HISS + transition-state theory with r2SCAN prefactors predicts that interstitial H in amorphous InGaZnO4 (cooled at 270 K/ps) (168-atom sample no. 7) (remark: a learned potential made the glass; the activation energy is too high, to judge by measurements) has a log₁₀(D₀ / cm² s⁻¹) for charge state +1, 100–400 °C of -0.5.

DD-PBE0 + transition-state theory with r2SCAN prefactors predicts that interstitial H in amorphous Ga-Zn-O with an Ga/Zn atomic ratio of 1/2 (N = 156 atoms, sample 3) (remark: a learned potential made the glass; the activation energy is too high, to judge by measurements) has a log₁₀(D₀ / cm² s⁻¹) for charge state +1, 100–400 °C of -1.2.

r2SCAN + transition-state theory gives hydrogen interstitial defect in amorphous In-Ga-Zn oxide of metal composition In:Ga:Zn = 4:1:1 (N = 174 atoms, sample 5) (remark: a learned potential made the glass; the activation energy is too high, to judge by measurements) a log₁₀(D₀ / cm² s⁻¹) for charge state +1, 100–400 °C of -1.8.

DD-PBE0 + transition-state theory with r2SCAN prefactors gives hydrogen interstitial defect in amorphous In-Ga-Zn oxide of metal composition In:Ga:Zn = 1:4:1 (N = 174 atoms, sample 7) (remark: a learned potential made the glass; the activation energy is too high, to judge by measurements) a log₁₀(D₀ / cm² s⁻¹) for charge state +1, 100–400 °C of -2.0.